Computed values

| compound | system | theory | remark | result |
|---|---|---|---|---|
| BMe3 adsorbed on bare W(110) | molecular adsorbate, areal density 0.88 nm⁻² | r2SCAN+rVV10 | - | deformation energy of the surface 0.25 eV; deformation energy of the adsorbate 1.89 eV; interaction energy of the deformed adsorbate and surface -3.89 eV; nonlocal dispersion term of the adsorption energy -0.57 eV |
| NH<sub>2</sub>/NH-terminated amorphous Si<sub>3</sub>N<sub>4</sub> (4.3 NH<sub>2</sub>/nm², 4.3 NH/nm²) | reaction N-H* + HfCpCl3 → N-Hf(C5H5)Cl2* + HCl (HfCpCl3 = trichloro(cyclopentadienyl)hafnium), slab cell with a surface area of 1.16 nm² | optB88-vdW//r2SCAN+rVV10 | not checked against measurements; its edge-sharing tetrahedra may be unusually reactive; one patch of a glass that a learned potential made; the adsorbed by-product has given its proton to another atom; the slab has a lower form | reaction energy (from the separated reactants to the adsorbed products) -0.92 eV; desorption energy of the gaseous product 0.63 eV |
| m-zirconia | oxygen-vacancy-assisted migration of oxygen-site chlorine, path: the lowest for long-range travel within one plane, charge +3 | DFT (r2SCAN) | a rival form or path lies close; not checked against measurements | lowest principal value of the saddle's elastic dipole less the ground state's orientation average (positive if it expands the crystal) -16.1 eV; middle principal value of the saddle's elastic dipole less the ground state's orientation average (positive if it expands the crystal) -5.7 eV; highest principal value of the saddle's elastic dipole less the ground state's orientation average (positive if it expands the crystal) 10.7 eV |
| Be-doped rock-salt MgO (5 Be replacing Mg in 16 formula units) | SQS, no configurational averaging, zero stress, space group: P1, pseudocubic axes: a ≤ b ≤ c | DFT-PBEsol | the same calculation in r2SCAN+rVV10 missed its lab check | soft-mode frequency along a 126 cm-1; soft-mode frequency along b 187 cm-1; soft-mode frequency along c 220 cm-1; soft-mode share of the ionic permittivity along a 0.37; soft-mode share of the ionic permittivity along b 0.13; soft-mode share of the ionic permittivity along c 0.11 |